Computed values

Q: What does r2SCAN+rVV10 give for CrGa31Sb24As8 (No. 8)?
A: The modulus of rigidity is 32 GPa and the E-modulus is 82 GPa.